Calculated properties

We ran PBEsol on HSE06 geometries on a complex of a W-on-In substitution and a N-on-O substitution in InGaZnO4 (#10) (Ga and Zn ordered in rows, charge +1, spin 1/2, on the In site with 6 O at a mean 2.19 Å and the O site with 1 Ga and 3 In at a mean 2.15 Å, about Cs symmetry, nucleus: Zn with 4 O at 1.96 to 2.02 Å, 3.64 Å from the atom with the most spin, mean of 2 alike) (remark: sensitive to the k-mesh; the isotropic part lacks core polarization) and found that its isotropic hyperfine coupling constant of ⁶⁷Zn is 0.86 MHz and its Zn-67 anisotropic HFCC A_dip (A∥ = A_iso + 2A_dip) is 0.24 MHz.